formula; symmetry; theory; formation energy [eV atom⁻¹]
orthorhombic LuCrSe3; Pnma, orthorhombic; r2SCAN+rVV10; -1.4